First-principles data

With DFT-r2SCAN, we obtain for the (0001) LiTl$_2$In$_3$F$_{12}$ surface (R$\bar{3}$m) a VBM depth below vacuum of 7.17 eV. With DFT-r2SCAN, we obtain for the (001) surface of NaTiVO4 (Pnma) a VBM depth below vacuum of 3.91 eV. Calculations on the (11$\bar{2}$0) MgZnBeTe$_3$ surface (P6$_1$) with r2SCAN+rVV10 yield a VBM depth below vacuum of 5.68 eV. With DFT-r2SCAN, we obtain for the (100) surface of CoIrP4 (P21) (no spin) a VBM depth below vacuum of 5.35 eV. With DFT-r2SCAN, we obtain for the (100) surface of ZrSiO4 (I41/amd) a VBM depth below vacuum of 7.73 eV. Calculations on the (100) Ti$_2$TaO$_5$N surface (I4$_1$md) with DFT-r2SCAN yield a VBM depth below vacuum of 6.67 eV. Calculations on the (100) NaCuZnSiS$_4$ surface (I$\bar{4}$) with DFT-r2SCAN yield a VBM depth below vacuum of 5.49 eV. With r2SCAN+rVV10, we obtain for the (110) Mg$_2$HfO$_4$ surface (P4$_1$22) a VBM depth below vacuum of 5.96 eV.